1. tetragonal ordered Hf<sub>0.5</sub>Ti<sub>0.5</sub>O<sub>2</sub> (P-4m2, #115), in the HfZrO<sub>4</sub> lattice: HSEsol calculated band gap 3.46 eV [observed: Hf0.5Ti0.5O2 (orthorhombic, Pbcn): optical gap 3.42 eV (film, as deposited, indirect allowed transition, XPS Hf:Ti 0.48:0.52, optical absorption)]
2. Hf (Fm-3m): PET-MAD-S 1.6 (machine-learned potential) longitudinal wave velocity of the polycrystalline aggregate 2.929 km s⁻¹, polycrystalline transverse sound velocity 1.449 km s⁻¹, Debye temperature (elastic) 171.6 K [observed: Hf (P63/mmc): Debye temperature 254 K; Hf (hcp, P63/mmc): longitudinal speed of sound 3671 m/s, or 3.671 km/s (293 K), transverse speed of sound 2000 m/s]
3. cubic LiCoAl<sub>2</sub> (Fm-3m, #225): r2SCAN lowest optical phonon frequency at Γ (imaginary shown as negative) 231.6 1/cm
4. cubic ReFe<sub>3</sub>N (Pm-3m, #221): LDA density of states N(E) averaged over approximately E<sub>F</sub> ± 0.2 eV 1.574 states/eV per atom, degree of spin polarisation around E<sub>F</sub> 42.59 %, maximum local spin moment 0.947 Bohr magnetons
5. monoclinic Tl<sub>2</sub>Y<sub>2</sub>S<sub>3</sub>O (Pm, #6), -1% (001) biaxial strain: PBE volume per atom 24.9 Å3/atom
6. 6H-ZnSe, +3% strain along [1-100], no Poisson relaxation: HSE06+D3(BJ) calculated band gap 2.36 eV [observed: unstrained ZnSe (F-43m): band gap 2.8 eV (0 K)]
7. rhombohedral BiScO<sub>3</sub> (R3c, #161), under 5 GPa: r2SCAN (remark: without LO-TO splitting) ω<sub>max</sub>(Γ) 694 1/cm
8. AlSb (F-43m), -2.4% uniaxial strain along [110]: PET-MAD-S 1.6 (machine-learned potential) strain-induced change in total energy 3.832 meV/atom, axial stress under uniaxial loading (tensile positive) -1.753 GPa